First-principles data

Q: What does PBEsol on r2SCAN geometries give for nickel diffusing by the vacancy mechanism in Al₃Nb (I4/mmm, #139) (substituting for Al, as a complex with a vacant Al site) (remark: the same calculation in r2SCAN missed its lab check)?
A: The extrinsic diffusion activation energy (fixed vacancy concentration) is 2.02 eV.

Q: What does r²SCAN give for bismuth diffusing by the vacancy mechanism in HfN (Fm-3m, #225) (substituting for Hf, as a complex with a vacant Hf site) (remark: this method missed its lab check)?
A: The extrinsic diffusion activation energy (fixed vacancy concentration) is 4.02 eV.

Task: estimate the r²SCAN result for scandium diffusing by the vacancy mechanism in ZrSi₂ (Cmcm, #63) (Zr-site substitution with a V_Zr partner, c < a < b setting) (remark: this method missed its lab check).
Answer: extrinsic diffusion activation energy (fixed vacancy concentration) 5.07 eV

Task: estimate the RPBE on r2SCAN geometries result for yttrium diffusing by the vacancy mechanism in Al₃Ni₂ (P-3m1, #164) (substituting for Ni, as a complex with a vacant Ni site) (remark: the same calculation in r2SCAN missed its lab check).
Answer: extrinsic diffusion activation energy (fixed vacancy concentration) 1.42 eV

Q: What does PBEsol on r2SCAN geometries give for gold diffusing by the vacancy mechanism in NbSi₂ (P6₂22, #180) (substituting for Si, as a complex with a vacant Si site) (remark: the same calculation in r2SCAN missed its lab check)?
A: The extrinsic diffusion activation energy (fixed vacancy concentration) is 0.68 eV.

Task: estimate the optB86b-vdW on r2SCAN geometries result for rhenium diffusing by the vacancy mechanism in AlV₂C (P6₃/mmc, #194) (substituting for Al, as a complex with a vacant Al site) (remark: the same calculation in r2SCAN missed its lab check).
Answer: extrinsic diffusion activation energy (fixed vacancy concentration) 1.38 eV

Q: What does PBEsol on r2SCAN geometries give for Bi migration by the vacancy mechanism in ZrC (Fm-3m) (on C's site, paired with a vacancy of C) (remark: the same calculation in r2SCAN missed its lab check)?
A: The extrinsic diffusion activation energy (fixed vacancy concentration) is 3.34 eV.

Q: What does RPBE on r2SCAN geometries give for rhodium diffusing by the vacancy mechanism in Ti₅Si₃ (P6₃/mcm, #193) (substituting for Ti, as a complex with a vacant Ti site) (remark: the same calculation in r2SCAN missed its lab check)?
A: The extrinsic diffusion activation energy (fixed vacancy concentration) is 2.32 eV.

Task: estimate the r²SCAN result for Sb migration by the vacancy mechanism in V2N (P-31m) (on V's site, paired with a vacancy of V) (remark: this method missed its lab check).
Answer: extrinsic diffusion activation energy (fixed vacancy concentration) 1.97 eV

Task: estimate the RPBE on r2SCAN geometries result for Ca migration by the vacancy mechanism in Mo3Al (Pm-3n) (on Mo's site, paired with a vacancy of Mo) (remark: the same calculation in r2SCAN missed its lab check; an upper bound).
Answer: extrinsic diffusion activation energy (fixed vacancy concentration) 2.49 eV

Q: What does PBEsol on r2SCAN geometries give for Re migration by the vacancy mechanism in Ti2AlN (P63/mmc) (on Al's site, paired with a vacancy of Al) (remark: the same calculation in r2SCAN missed its lab check)?
A: The extrinsic diffusion activation energy (fixed vacancy concentration) is 1.07 eV.

Q: What does optB86b-vdW on r2SCAN geometries give for osmium diffusing by the vacancy mechanism in AlIr (Pm-3m, #221) (substituting for Ir, as a complex with a vacant Ir site) (remark: the same calculation in r2SCAN missed its lab check; an upper bound)?
A: The extrinsic diffusion activation energy (fixed vacancy concentration) is 5.58 eV.